* aqueous [VO2(H2PO4)(H2O)3], distorted octahedral, singlet, ligand bound by 1 phosphoryl O, protonated at phosphoryl O ×2; ligand, in any protonation state: phosphate: ωB97M-V/SMD//B3LYP-D4 with no outer waters Wiberg bond order from V to the ligand's phosphoryl O 0.48, smallest Wiberg bond order between V and an oxo ligand 1.89, WBI_max(V=O) 1.90, minimum V–water Wiberg bond order 0.15, highest WBI among the V–H2O bonds 0.30